A Bi atom occupying a Sn lattice site (next to 3 S and 3 Se) in trigonal NbSn4S8Se2 (space group P-3m1) (1/16 substitution) was studied in HSE06+D3(BJ), where its DOS near E_F (about ±0.4 eV) equals 0.167 states/eV per atom. A substitutional Pt impurity in body-centered cubic vanadium (6.25% Pt doping) was studied in r2SCAN+SOC, where its DOS near E_F (about ±0.4 eV) equals 1.312 states/eV per atom. Within GGA-PBEsol, a neutral vacant Zr site in rhombohedral ZrTi3CrC5 (space group R3m) (supercell of 40 atoms) is found to have a DOS near E_F (about ±0.4 eV) of 0.386 states/eV per atom. Within GGA-PBEsol, orthorhombic MnFe4Co2 (space group Fmm2) is found to have a DOS near E_F (about ±0.4 eV) of 1.114 states/eV per atom, a spin polarisation of the electronic states near the Fermi level of -8.44 % and a maximum spin magnetic moment on a single atom of 2.580 μ_B. Within HSE, a Se atom occupying a Te lattice site in tetragonal ZrInTe (space group P4/nmm) (1/8 substitution) is found to have a DOS near E_F (about ±0.4 eV) of 0.411 states/eV per atom. Within GGA-PBEsol, a Sc atom occupying a Nb lattice site in rhombohedral Zr2Nb3Fe (space group R-3m) (8.33% Sc doping) is found to have a DOS near E_F (about ±0.4 eV) of 0.951 states/eV per atom. Within r²SCAN, a neutral vacant Sb site in hexagonal Sc4SnC2Sb (space group P-6m2) (supercell of 32 atoms) is found to have a DOS near E_F (about ±0.4 eV) of 0.349 states/eV per atom. Within HSEsol, Cu2ZnAlTe4 (space group I-42m) is found to have a DOS near E_F (about ±0.4 eV) of 0.362 states/eV per atom. Zr substituting for Ti in Ti2InS (space group R-3m) (1 in 14) was studied in r2SCAN+SOC, where its DOS near E_F (about ±0.4 eV) equals 0.786 states/eV per atom. A Pb atom occupying a Mg lattice site in tetragonal MgZrRh (space group P4/nmm) (1/18 substitution) was studied in r²SCAN, where its DOS near E_F (about ±0.4 eV) equals 0.566 states/eV per atom. A W atom occupying a Ti lattice site (site 1 of 3) in trigonal TaTi5C4Si2 (space group P-3m1) (1/20 substitution) was studied in r2SCAN+SOC, where its DOS near E_F (about ±0.4 eV) equals 0.314 states/eV per atom. Pb substituting for Mo in MoFe2Al (space group Fm-3m) (1 in 8) was studied in GGA-PBEsol (remark: not the ground state), where its DOS near E_F (about ±0.4 eV) equals 0.877 states/eV per atom, its spin polarisation of the electronic states near the Fermi level equals 35.63 %, its cell spin magnetic moment equals 5.088 μ_B and its maximum spin magnetic moment on a single atom equals 0.582 μ_B. A Cd atom occupying an Ag lattice site (site 1 of 2) in tetragonal TiAg3Zn12 (space group P4/mmm) (1/6 substitution) was studied in SG4, where its DOS near E_F (about ±0.4 eV) equals 0.318 states/eV per atom. Within OFR2, an I atom occupying a Te lattice site (4-fold site) in rhombohedral Rh3Te8 (space group R-3) (1/24 substitution) is found to have a DOS near E_F (about ±0.4 eV) of 0.325 states/eV per atom. monoclinic BaCa3Sn2Sb4 (space group C2) was studied in DFT-LDA, where its DOS near E_F (about ±0.4 eV) equals 0.411 states/eV per atom. V7Al (space group R-3m) was studied in DFT-LDA, where its DOS near E_F (about ±0.4 eV) equals 1.347 states/eV per atom.